At the r2SCAN meta-GGA level, Nb4CN4 (I4/m) (remark: doubtful: it includes the strain energy of another functional's geometry) shows an energy of mixing ΔE_mix (reference states: Nb4N5 and Nb4C5, both in space group I4/m) of -14.48 meV/atom.